Simulation summary

Task: estimate the ωB97M-V//r2SCAN+rVV10 result for the reaction Al* + 3 F* + 2 HCOOH(g) → Al vacancy + AlF(HCOO)2(g) + 2 HF(g) at a top Al atom (originally bonded to 5 F) on amorphous-phase AlF3 (1.39 nm² cell) (remark: r2SCAN+rVV10 missed its lab check on which materials etch; one site of one small amorphous model).
Answer: overall reaction energy, normalized per atom removed 3.98 eV

Q: What does r2SCAN+rVV10 give for the reaction Al* + 3 F* + 3 H2O(g) → Al vacancy + Al(OH)3(g) + 3 HF(g) at a top Al atom (originally bonded to 3 O and 3 F) on fluorinated α-Al2O3(0001), θ(F) = 15.3 nm⁻² (1.37 nm² cell) (remark: this method missed its lab check on which materials etch)?
A: The overall reaction energy, normalized per atom removed is 6.31 eV.